Computed values

When PbCd2Se2Te in P3m1 is calculated with SCAN, the formation energy from the elements is -0.5 eV atom⁻¹.
When Ni3Ge4 in R-3m is calculated with SCAN (remark: doubtful: it includes the strain energy of another functional's geometry), the formation energy from the elements is -0.3 eV atom⁻¹.